First-principles data

strontium dialuminate (SrAl4O7) (C2/c) by r2SCAN -> magnetic moment 0.00 μB per atom
MnSnAs2 (I-42d) by HSE06+D3 -> magnetic moment 0.00 μB per atom
K2Li2CuGaSe4 (Ibam) by HSE06 -> magnetic moment 0.00 μB per atom
LiZnGaAs2 (P-4m2) by r2SCAN+rVV10 -> magnetic moment 0.00 μB per atom
Tl2GaCl9 (C2221) by r2SCAN+rVV10 -> magnetic moment 0.00 μB per atom
Sr2CaBN3 (P4/mmm) by r2SCAN -> magnetic moment 0.00 μB per atom
Ti3Ru2Pd2 (I4/mmm) by r2SCAN -> magnetic moment 0.00 μB per atom
Co4BeGeB2 (I4/mcm) by r2SCAN (remark: the magnetic order is undecided) -> magnetic moment 0.00 μB per atom
K2PdSnS4 (I4/mcm) by r2SCAN+rVV10 -> magnetic moment 0.00 μB per atom
SbO2(OH) (P-1) by r2SCAN+D4 -> magnetic moment 0.00 μB per atom
NaSc5N5 (P4/mmm) by r2SCAN (remark: the magnetic order is undecided) -> magnetic moment 0.07 μB per atom
FeTaSb7(BF4)7F36 (Pm) by r2SCAN+rVV10 (remark: the magnetic order is undecided) -> magnetic moment 0.06 μB per atom
Sr4Ru4O11 (Pm) by r2SCAN -> magnetic moment 0.42 μB per atom
YCo2Si3 (P-3m1) by r2SCAN -> magnetic moment 0.00 μB per atom
AlTi6O3 (P63/mmc) by PBEsol -> magnetic moment 0.00 μB per atom
nickel stannate (NiSnO3) (R-3) by r2SCAN+U+rVV10 -> magnetic moment 0.00 μB per atom
Rh3Sn2B (P6/mmm) by PBEsol -> magnetic moment 0.00 μB per atom
C15 ScNi2 by r2SCAN -> magnetic moment 0.00 μB per atom
KScZr2N4 (R-3m) by PBEsol -> magnetic moment 0.00 μB per atom
BaSrCuH4F (Ama2) by r2SCAN+rVV10 -> magnetic moment 0.00 μB per atom
MgAl2Ge2N4 (P-3m1) by r2SCAN -> magnetic moment 0.00 μB per atom
TlLaO(CO3) (P-6m2) by PBEsol -> magnetic moment 0.00 μB per atom
zinc-blende ZnPo by r2SCAN+rVV10 -> magnetic moment 0.00 μB per atom
CuInZr2S6 (P-1) by r2SCAN+rVV10 -> magnetic moment 0.00 μB per atom
ZrMo2O6 (P21/c) by r2SCAN -> magnetic moment 0.00 μB per atom
GaAsO3 (P-1) by r2SCAN+rVV10 -> magnetic moment 0.00 μB per atom
SrPd(CN)4 (I4/m) by r2SCAN+rVV10 -> magnetic moment 0.00 μB per atom
CaMo4Ru45Os6 (P-6m2) by r2SCAN -> magnetic moment 0.00 μB per atom
LuYO3 (R-3) by HSE06+D3 -> magnetic moment 0.00 μB per atom
BiIn3S6 (P21/m) by r2SCAN+rVV10 -> magnetic moment 0.00 μB per atom
Sr7Ru2O12 (P21212) by r2SCAN -> magnetic moment 0.00 μB per atom
Ca7Al4Ge6 (C2/m) by r2SCAN -> magnetic moment 0.00 μB per atom